First-principles data

[r2SCAN+rVV10] film of tetragonal HfO₂(100) on cubic BN(110): work of separation (WoS) = 2.60 J/m², shortest distance across the interface = 1.53 angstrom, interface dipole = -2.55 eV
[r2SCAN] CrPd on amorphous ZrO2 (remark: a learned potential made the glass; this method failed a lab check: effective work function on HfO₂): Φ_m,eff = 4.308 eV
[r2SCAN with hybrid band edges] amorphous Nb0.7Si0.3O2.35 on Ge7Sn (remark: a learned potential made the glass; this method failed its lab check): conduction band offset E_c(Nb₀.₇Si₀.₃O₂.₃₅) − E_c(Ge₇Sn) = 1.64 eV, valence band offset E_v(Ge₇Sn) − E_v(Nb₀.₇Si₀.₃O₂.₃₅) = 4.055 eV
[r2SCAN+rVV10] film of cubic Ta(100) on monoclinic GeS₂(001): shortest distance across the interface = 2.44 angstrom, interface dipole = -1.76 eV
[r2SCAN with HSE06 band edges] InNi on amorphous ZrO2 (remark: a learned potential made the glass; doubtful): hole barrier height = 3.812 eV
[dielectric-dependent PBE0] interface between a-Nb₂Zr₂O₉ and 1L WSe₂ (remark: a learned potential made the glass; this method failed its lab check): theoretical forbidden gap width of the dielectric = 5.343 eV
[r2SCAN+rVV10 with dielectric-dependent hybrid r2SCAN band edges] tetragonal AlInAs₂(100) [zincblende (110)]/cubic InAs(110) heterojunction (remark: not checked against measurements): valence band offset E_v(AlInAs₂) − E_v(InAs) = -0.30 eV, conduction band offset E_c(AlInAs₂) − E_c(InAs) = 1.00 eV
[r2SCAN] C substituting for Si at the NiSi(101)/Si(111) interface, 1.95×10¹⁴ per cm² (remark: another sort of site lies lower; a lone dopant may differ; an idealized interface; this method failed its lab check): energy with respect to the main interfacial site when replacing Si in the silicon interior = 0.62 eV, relative energy ΔE (Si site, Si atomic layer 6, main interface site = 0) = 0.55 eV, relative energy (Si site in the 3rd Si atomic layer vs. main interface site) = 0.35 eV, energy with respect to the main interfacial site when replacing Si in the first atomic layer of silicon = 0.14 eV, E(Si site, 1st atomic layer of NiSi) − E(main interface site) = 0.00 eV, energy change on moving from the main interface site to an interstitial site in the interface = -0.20 eV
[r2SCAN] H interstitial at the interface between Ge and the Si(111) substrate, 1.95×10¹⁴ per cm²: E(interstitial in Si interior) − E(main interface site) = 0.05 eV, energy change on moving from the main interface site to an interstitial site in the interface = 0.00 eV, E(interstitial in Ge interior) − E(main interface site) = 0.06 eV, energy with respect to the main interfacial site when replacing Ge in the germanium interior = 0.12 eV
[r2SCAN+rVV10] film of monoclinic CuAl(001) on hexagonal K₃P(101̄0): shortest distance across the interface = 2.22 angstrom, interface dipole = 2.64 eV
[a dielectric-dependent hybrid with spin–orbit coupling] β-Al0.5Ga1.5O3/β-Al1.5In0.25Ga0.25O3 on β-Al1.5In0.25Ga0.25O3(010): conduction band offset E_c(β-Al₁.₅In₀.₂₅Ga₀.₂₅O₃) − E_c(β-Al₀.₅Ga₁.₅O₃) = 0.442 eV, theoretical bandgap of β-Al₀.₅Ga₁.₅O₃ = 5.617 eV, theoretical bandgap of β-Al₁.₅In₀.₂₅Ga₀.₂₅O₃ = 6.358 eV
[HSE06 with r2SCAN's spin-orbit shift] WSeS/PtS₂ van der Waals heterostructure: theoretical bandgap of PtS₂ = 2.621 eV, theoretical bandgap of WSeS = 1.904 eV